First-principles data

- 4H-SiC (space group P63mc), Cl on C's site next to vanadium (V, which isn't a vacancy) on Si's site, 4H polytype, charge 0, spin 1, on the quasi-cubic site of C and the quasi-cubic site of Si, about Cs symmetry, nucleus: Cl with 2 Si at 2.23 to 2.24 Å and 1 V at 2.35 Å, part of the defect, 2.35 Å from the atom with the most spin: r2SCAN on HSE06 geometries quadrupole coupling eQVzz/h of ³⁵Cl 20.1 MHz, net spin on the atom (in its Voronoi cell) 0.040 electrons